First-principles data

- In5Al2As4P3 (R3m), +6.75% shear strain between [1-100] and [0001]: PET-MAD-S 1.6 (machine-learned potential) strain energy per atom 10.56 meV/atom, σ_shear 1.956 GPa
- Co2SbAsS2 (P21), +1% uniaxial strain along [001]: PET-OMat-S+D3(BJ) (machine-learned potential) strain energy per atom 1.223 meV/atom, axial stress under uniaxial loading (tensile positive) 2.651 GPa
- zincblende zinc selenide (F-43m), +0.5% uniaxial strain along [110]: r²SCAN strain energy per atom 0.115 meV/atom, axial stress under uniaxial loading (tensile positive) 0.415 GPa
- Hg2Cd2Mg2TeS5 (C2), +3% uniaxial strain along [010]: r²SCAN strain energy per atom 1.811 meV/atom, axial stress under uniaxial loading (tensile positive) 0.779 GPa
- germanium disulfide (I-42d), +1.5% biaxial strain in the (001) plane: r²SCAN strain energy per atom 0.615 meV/atom, ⟨σ∥⟩ (tension positive) 0.274 GPa
- Pb3ZrSr4O12 (P-1), -1.6% biaxial strain in the (010) plane: CHGNet 0.3.0 (machine-learned potential) strain energy per atom 3.629 meV/atom, ⟨σ∥⟩ (tension positive) -2.425 GPa
- Sn6STe5 (P-3m1), -1.5% biaxial strain in the (10-10) plane: r2SCAN+SOC strain energy per atom 3.327 meV/atom, ⟨σ∥⟩ (tension positive) -1.167 GPa
- Ag2TeI4 (I4/m), -1.6% biaxial strain in the (100) plane: MACE-MPA-0 (machine-learned potential) strain energy per atom 1.361 meV/atom, ⟨σ∥⟩ (tension positive) -0.351 GPa
- LaIrZn (P-6m2), +2.4% uniaxial strain along [1-100]: GGA-PBEsol (remark: doubtful: a reported test of magnetic order or of stability may not show what is said of it) strain energy per atom 0.064 meV/atom
- YTeH (P-6m2), -1.2% uniaxial strain along [0001]: SevenNet-0+D3(BJ) (machine-learned potential) strain energy per atom 1.063 meV/atom, axial stress under uniaxial loading (tensile positive) -1.519 GPa
- Ga4Re3MnSi4 (I4mm), +3% uniaxial strain along [110]: r²SCAN strain energy per atom 11.60 meV/atom, axial stress under uniaxial loading (tensile positive) 9.195 GPa
- AlB2-type zirconium diboride (P6/mmm), -2.4% uniaxial strain along [1-100], other dimensions held: SevenNet-l3i5 (machine-learned potential) strain energy per atom 8.874 meV/atom, axial stress under uniaxial loading (tensile positive) -11.70 GPa
- wurtzite silicon carbide, +4.5% shear strain between [11-20] and [1-100]: PET-OMAD-S (machine-learned potential) strain energy per atom 12.14 meV/atom, σ_shear 8.313 GPa
- LaSbS2F2 (Pmn21), +1.5% biaxial strain in the (001) plane: GGA-PBEsol strain energy per atom 2.907 meV/atom, ⟨σ∥⟩ (tension positive) 1.623 GPa
- ordered Sc0.5In0.25Ga0.25N (P3m1), +1.6% uniaxial strain along [0001]: r²SCAN strain energy per atom 1.121 meV/atom, axial stress under uniaxial loading (tensile positive) 1.852 GPa
- In4As2NP (Cm), +3% uniaxial strain along [001]: HSE strain energy per atom 5.054 meV/atom, axial stress under uniaxial loading (tensile positive) 2.449 GPa
- IrIn6 (P4/mmm), -3% biaxial strain in the (110) plane: HISS (remark: doubtful) strain energy per atom 14.86 meV/atom
- TaZrScO6 (P42nm), +1.2% biaxial strain in the (001) plane: MACE-MPA-0+D3(BJ) (machine-learned potential) strain energy per atom 3.744 meV/atom, ⟨σ∥⟩ (tension positive) 3.980 GPa
- HfSeH2 (R-3m), -3% biaxial strain in the (0001) plane: rVV10 strain energy per atom 18.41 meV/atom, ⟨σ∥⟩ (tension positive) -7.903 GPa
- zincblende indium phosphide, +3.6% shear strain between [110] and [001]: r2SCAN+SOC strain energy per atom 4.781 meV/atom, σ_shear 1.653 GPa
- ordered Ga0.8Al0.2P0.4As0.6 (R3m), +1.5% biaxial strain in the (0001) plane: SevenNet-l3i5 (machine-learned potential) strain energy per atom 4.456 meV/atom, ⟨σ∥⟩ (tension positive) 2.077 GPa
- TlCaSbBr2Cl4 (C2), +3% uniaxial strain along [001], other dimensions held: r²SCAN strain energy per atom 1.345 meV/atom, axial stress under uniaxial loading (tensile positive) 0.408 GPa
- zirconium trisulfide (P21/m), +0.75% uniaxial strain along [100]: GFN1-xTB (tight binding) (remark: doubtful: it relaxed to a cell whose proportions differ from the given one's by over 8%) strain energy per atom 0.317 meV/atom, axial stress under uniaxial loading (tensile positive) 0.699 GPa
- Sb2S2Se (R-3m), -2.25% biaxial strain in the (0001) plane, other dimensions held: HSE06+D3 (remark: doubtful) strain energy per atom 10.51 meV/atom